Computed values

crystal  space group  case  method  remark  result
TaSi2  P6222  dissolved Ga, rich limits set by the pure elements or spontaneous vacancies, ignoring other compounds  optB86b-vdW on r²SCAN geometries  the same calculation in r2SCAN missed its lab check  equilibrium activation energy for diffusion by the Si vacancy mechanism, relative to its most stable site (Ta-rich limit) 2.02 eV; equilibrium E$_a$ for Si-vacancy-assisted diffusion from the ground-state site, Si-rich 2.70 eV
ZrSi2  Cmcm  dissolved Li, rich limits set by the pure elements or spontaneous vacancies, ignoring other compounds  optB86b-vdW on r²SCAN geometries  the same calculation in r2SCAN missed its lab check  equilibrium activation energy for diffusion by the Si vacancy mechanism, relative to its most stable site (Zr-rich limit) 1.25 eV; equilibrium E$_a$ for Si-vacancy-assisted diffusion from the ground-state site, Si-rich 2.30 eV